Computed values

Calculations on Mo3S2Se2Te2 (P3m1) with rev-vdW-DF2 yield a mean atomic volume of 21.7 A^3/atom.
With SevenNet-l3i5 (machine-learned potential), we obtain for Ge2ZrSnO6 (Pm, no. 6) a mean atomic volume of 14.4 A^3/atom.
With DFT (r2SCAN), we obtain for Rb2LiCrI6 (P-3m1) (-2.25% biaxial strain in the (0001) plane) a total magnetic moment per atom of 0.30 Bohr magnetons per atom.
With DFT-PBEsol, we obtain for Cd4OS3 (Pmn2_1, no. 31) (-3% axial strain in the [100] direction) an electron effective mass m* of 0.09 m_e.